According to HSE06 on r2SCAN geometries, an O atom (bonded to 2 In and 1 Ga; 1.96 Å from the defect) at interstitial H (charge -1; as a hydroxyl; nearest metals Zn at 2.6 Å, In at 2.8 Å, Ga at 2.9 Å, Ga at 2.9 Å and In at 3.1 Å) in amorphous InGaZnO4 of low density (5.53 g/cm³) (remark: such values missed their lab check; a learned potential made the glass; it may ionize in a larger cell; metals trap two of the electrons, and in HSE06 such forms are almost never as stable as charge +1) has a quadrupole coupling C_Q of ¹⁷O of 4.61 MHz.